r²SCAN+rVV10 with HSE06 band edges gives Ni vacancy in O1-NiO2 (P-3m1) (remark: further charges may be stable) a unpaired electrons (charge +1) of 1, a unpaired electrons (charge 0) of 4, a unpaired electrons (charge -1) of 3 and a unpaired electrons (charge -2) of 2.